{"formula": "interstitial oxygen in amorphous indium gallium zinc oxide (In:Ga:Zn = 2:1:1)", "case": "peroxo site (q = 0 geometry), O(1)–In 2.12/2.22 Å, O(2)–Zn 2.01 Å, O(2)–In 2.16 Å", "xc": "DD-PBE0", "remark": "a learned potential made the glass; not checked against measurements, and a related check on crystals missed; a single hole may be bound too weakly; one site in one model", "(0/−) thermodynamic transition level below the conduction band edge [eV]": 0.10, "(−/2−) thermodynamic transition level below the conduction band edge [eV]": 1.32, "(0/−) thermodynamic transition level above the valence band edge [eV]": 3.00, "(−/2−) thermodynamic transition level above the valence band edge [eV]": 1.78}
{"formula": "N occupying the oxygen site in a-InGaZnO4 cooled from the melt at 270 K/ps", "case": "parent site O, CN = 3: Zn (1.93 Å), In (2.06 Å), In (2.13 Å)", "xc": "r2SCAN", "remark": "a learned potential made the glass; not checked against measurements, and a related check on crystals missed; a single hole may be bound too weakly; one site in one model", "(0/−) thermodynamic transition level below the conduction band edge [eV]": -0.32, "(0/−) thermodynamic transition level above the valence band edge [eV]": 1.65}
{"formula": "N on O's site in amorphous In-Ga-Zn oxide (In:Ga:Zn = 3:2:1)", "case": "at an O site originally bonded to In at 2.08 Å, In at 2.13 Å, In at 2.27 Å", "xc": "HSE06", "remark": "a learned potential made the glass; not checked against measurements, and a related check on crystals missed; the RPA puts such levels lower in energy; one site in one model", "(+/−) thermodynamic transition level below the conduction band edge [eV]": 0.75}
{"formula": "oxygen vacancy in amorphous indium–zinc oxide (In:Zn atomic ratio 5:1)", "case": "174-atom supercell, sample 6", "xc": "DD-PBE0", "remark": "a learned potential made the glass; not checked against measurements", "CTL (+2/0) depth from the CBM, most stable site at each charge [eV]": -0.46}
{"formula": "oxygen vacancy in amorphous gallium–zinc oxide (Ga:Zn atomic ratio 2:1)", "case": "168-atom supercell, sample 8", "xc": "HSE06 (relaxed in HSE06)", "remark": "a learned potential made the glass; not checked against measurements; the RPA puts such levels lower in energy; corrected for the glass's own relaxation", "CTL (+2/0) depth from the CBM, most stable site at each charge [eV]": 0.52}
{"formula": "oxygen vacancy in amorphous indium–gallium oxide (In:Ga atomic ratio 2:1)", "case": "180-atom supercell, sample 4", "xc": "HSE06", "remark": "a learned potential made the glass; not checked against measurements; the RPA puts such levels lower in energy", "CTL (+2/0) depth from the CBM, most stable site at each charge [eV]": -0.63}
{"formula": "oxygen interstitial (O_i) in amorphous Ga-Zn oxide with Ga:Zn = 1:2", "case": "peroxo site (q = 0 geometry), O(1)–Zn 1.92/2.08 Å, O(2)–Ga 1.88 Å, O(2)–Zn 2.03 Å", "xc": "HISS", "remark": "a learned potential made the glass; not checked against measurements, and a related check on crystals missed; a single hole may be bound too weakly; one site in one model", "(0/−) thermodynamic transition level below the conduction band edge [eV]": 1.34, "(0/−) thermodynamic transition level above the valence band edge [eV]": 2.11}
{"formula": "N on O's site in amorphous In-Ga oxide (In:Ga = 1:2)", "case": "at an O site originally bonded to Ga at 1.88 Å, Ga at 1.94 Å, Ga at 2.03 Å, Ga at 2.07 Å", "xc": "HSE06 (relaxed in HSE06)", "remark": "a learned potential made the glass; not checked against measurements, and a related check on crystals missed; the RPA puts such levels lower in energy; one site in one model", "(+/−) thermodynamic transition level below the conduction band edge [eV]": 1.06}